* reaction HCl* + O* → OH* + Cl* on Al-terminated θ-CuAl2(001): r2SCAN+rVV10//rev-vdW-DF2 (remark: the same calculation in rev-vdW-DF2 missed its lab check; no saddle, as the path falls straight to the products; the top lies below the separated reactants or products) proposed-path barrier height with the reactants adsorbed far apart as the zero of energy -0.11 eV
* nitrogen substituting for oxygen in amorphous InGaZnO$_4$, at an O site originally bonded to Ga at 1.86 Å, In at 2.17 Å, Zn at 2.18 Å, Zn at 2.19 Å: r2SCAN (remark: a learned potential made the glass; not checked against measurements, and a related check on crystals missed; the RPA puts such levels lower in energy; one site in one model) (1+/1-) level's depth below the conduction band minimum 0.34 eV
* isolated phosphorus adatom on an unsupported phosphorene monolayer: dielectric-dependent range-separated hybrid r2SCAN (remark: such values missed their lab check) (1+/0) level relative to the valence band maximum 0.82 eV, (1+/0) level's depth below the conduction band minimum 1.33 eV, ε(+1/0) − E$_{vac}$ -4.94 eV, (0/1-) level relative to the valence band maximum 1.54 eV, (0/1-) level's depth below the conduction band minimum 0.61 eV, ε(0/-1) − E$_{vac}$ -4.22 eV
* an extra Cu atom in amorphous ZnSnO3, mean over cells' lowest sites: r2SCAN+rVV10 on r2SCAN geometries (remark: not checked against measurements; a learned potential made the glass; charge or spin leaves the guest in some cells; a charge between them is left out, as it didn't stay on the guest; inside a band) (1+/1-) level relative to the valence band maximum 1.25 eV
* β-Ga2O3 (C2/m), P on O's site, threefold (two tetrahedral Ga neighbors) O site, charge -1, P relaxed off the site, no free-carrier scattering, 1e20 defects/cm³: PBEsol (partly with r2SCAN force constants) + T-matrix and Boltzmann transport (remark: the same calculation in r2SCAN missed its lab check on dopants that give free carriers) mean phonon-defect scattering rate at 1.5 THz (mass perturbation only) 0.020 ns⁻¹, mean phonon-defect scattering rate at 2 THz (mass perturbation only) 0.079 ns⁻¹, mean phonon-defect scattering rate at 3 THz (mass perturbation only) 0.53 ns⁻¹, mean phonon-defect scattering rate at 4 THz (mass perturbation only) 2.2 ns⁻¹, mean phonon-defect scattering rate at 6 THz (mass perturbation only) 15 ns⁻¹
* the reaction CHC(CH)N* → CHCCH* + N* on Si-terminated CoSi2(111): rev-vdW-DF2 (remark: this method missed its lab check; the surface itself rearranges; a much lower path may exist) activation energy (E$_a$) relative to the adsorbed reactant state 1.75 eV
* a single W adatom on one layer of pseudomorphic Au on Ru(0001): r2SCAN+rVV10 (remark: not checked against measurements; the adatom is metastable, as it's lower once it enters or rearranges the surface; functionals disagree on its spin; the added element's arrangement is assumed) lowest hopping diffusion barrier 0.131 eV, surface exchange barrier 0.475 eV
* α-Al2O3 (R-3c), C on Al's site next to interstitial O, in its lowest form at each charge: r2SCAN (remark: not checked against measurements) lowest eigenvalue of the elastic dipole tensor in charge state -3, with the Fermi level at the VBM (positive for lattice expansion) 22.0 eV, intermediate principal value of the elastic dipole tensor (positive = expansive) for charge state -3, Fermi level at the VBM 39.0 eV, largest principal value of the elastic dipole tensor in charge state -3 with the Fermi level at the VBM (positive for lattice expansion) 49.8 eV